According to HSE03, Sr2ScTaO6 (space group P4/mmm) has a calculated energy gap of 2.36 eV.